Calculated properties

Crystal & Space group & System & Theory & Remark & Highest phonon wavenumber at q = 0 (without LO–TO splitting) [cm⁻¹] \\
\hline
cubic Co$_4$AgNb & F-43m & lattice parameters set to NbAgCu$_4$ values & HSE06 & doubtful: the run may have ended in a false, metastable or unconverged electronic or spin state; without LO-TO splitting & 359 \\